First-principles data

- IGZO [R3m], vacant O lattice site, ordered model, (1 Ga + 3 In)-coordinated O site, neutral, 1e20 defects/cm³: r2SCAN + T-matrix and Boltzmann transport (remark: this method missed its lab check; the real, disordered material conducts heat much less well; a lower structure may have been missed; this charge state may not be the stable one) in-plane (⊥ c) lattice thermal conductivity at 300 K 19.4 W/(m K), κ_ph(300 K) along c 14.9 W/(m K)
- β-Ga2O3 [C2/m], Nb on Ga's site, octahedral Ga site, charge +2, no free-carrier scattering, 1e20 defects/cm³, averaged over directions: r2SCAN + T-matrix and Boltzmann transport (remark: this method missed its lab check on dopants that give free carriers; the defect's scattering is probably a little low) lattice thermal conductivity (T = 300 K, boundary mean free path Λ_b = 20 nm) 5.24 W/(m K), lattice thermal conductivity (T = 300 K, boundary mean free path Λ_b = 100 nm) 8.14 W/(m K), lattice thermal conductivity (T = 300 K, boundary mean free path Λ_b = 1000 nm) 12.3 W/(m K)
- 4H-carborundum, Ta substituting for Si (Ta_{Si}), 4H polytype, quasi-cubic (k) Si site, charge +1, no free-carrier scattering, averaged over directions: PBEsol (partly with r2SCAN force constants) + T-matrix and Boltzmann transport (remark: the same calculation in r2SCAN missed its lab check on dopants that give free carriers; the defect's scattering is probably a little low; rough, as it's largely extrapolated to long waves; from a small supercell, whose images affect the defect strongly) phononic thermal conductivity at 300 K with 1 × 10²¹ defects per cubic centimetre 36.3 W/(m K)
- wurtzite aluminium nitride, Ce substituting for Al (Ce_{Al}), charge +1, no free-carrier scattering, 1e20 defects/cm³: HSE06 (partly with r2SCAN force constants) + T-matrix and Boltzmann transport (remark: the same calculation in r2SCAN missed its lab check on dopants that give free carriers; the defect's scattering is probably a little low) in-plane (⊥ c) lattice thermal conductivity at 300 K 108 W/(m K), κ_ph(300 K) along c 113 W/(m K)
- cubic diamond (carbon), substitutional Sc (Sc_{C}), charge -1, no free-carrier scattering, 1e20 defects/cm³: r2SCAN + T-matrix and Boltzmann transport (remark: this method missed its lab check on dopants that give free carriers; may not be converged in the phonon mesh) lattice thermal conductivity at 300 K with defect scattering from the mass difference only 754 W/(m K), lattice thermal conductivity κ_L at 300 K including only the force-constant perturbation of the defect 504 W/(m K)
- zinc-blende indium(III) phosphide, Li substituting for In (Li_{In}), charge -2, no free-carrier scattering: r2SCAN + T-matrix and Boltzmann transport (remark: this method missed its lab check on dopants that give free carriers; the defect's scattering is probably a little low; the change in the bonds probably reaches beyond the atoms calculated) lattice thermal conductivity at 300 K for a defect concentration of 1 × 10¹⁷ cm⁻³ 64.0 W/(m K), lattice thermal conductivity at 300 K for a defect concentration of 1 × 10¹⁸ cm⁻³ 61.9 W/(m K), phononic thermal conductivity at 300 K with 1 × 10¹⁹ defects per cubic centimetre 48.7 W/(m K), lattice thermal conductivity κ_L (300 K, 1e20 defects/cm³) 23.0 W/(m K), phononic thermal conductivity at 300 K with 1 × 10²¹ defects per cubic centimetre 8.92 W/(m K)
- alpha-Al2O3 [R-3c], N on O's site, charge -1, no free-carrier scattering, 1e20 defects/cm³, averaged over directions: PBEsol (partly with r2SCAN force constants) + T-matrix and Boltzmann transport (remark: the same calculation in r2SCAN missed its lab check on dopants that give free carriers; the defect's scattering is probably a little low) lattice thermal conductivity κ_L at 300 K including only the force-constant perturbation of the defect 35.2 W/(m K)